SiCO4 (No. 65) by mBJ => electron band mass 0.47 mₑ